| formula | system | functional | remark | result |
|---|---|---|---|---|
| ZrSiO4 in non-crystalline form | reaction Zr-O + H2O → Zr-OH + H-O of one molecule with one Zr-O bond, at one 1.99 Å bond picked as typical, with the attacked Zr bonded to 8 O, and the leaving O to 1 Si and 1 Zr at an angle of 160° to the bond, in the product | r2SCAN+rVV10 | a learned potential made the glass; other bonds change too; the attacked bond doesn't fully break | Bader charge on the attacked Zr atom 2.70 e; net Bader charge on the departing O -1.50 e; atoms-in-molecules (AIM) net charge of the molecule's oxygen -1.33 e; Bader charge of the transferred hydrogen 0.68 e |
| amorphous ZrO2 | reaction Zr-O + NH3 → Zr-NH2 + H-O of one molecule with one Zr-O bond, at one 2.02 Å bond picked for a low transition state, with the attacked Zr bonded to 6 O, and the leaving O to 3 Zr at angles of 130° and 132° to the bond, in the product | r2SCAN+rVV10 | a learned potential made the glass; other bonds change too; the attacked bond doesn't fully break | Bader charge on the attacked Zr atom 2.63 e; net Bader charge on the departing O -1.35 e; atoms-in-molecules (AIM) net charge of the molecule's nitrogen -1.44 e; Bader charge of the transferred hydrogen 0.62 e |
| Zr2Al2O7 in non-crystalline form | reaction Zr-O + HF → Zr-F + H-O of one molecule with one Zr-O bond, at one 2.12 Å bond picked for a low transition state, with the attacked Zr bonded to 6 O, and the leaving O to 2 Al and 1 Zr at angles of 108° and 130° to the bond, before the molecule comes | r2SCAN+rVV10 | a learned potential made the glass | Bader charge on the attacked Zr atom 2.66 e; net Bader charge on the departing O -1.56 e |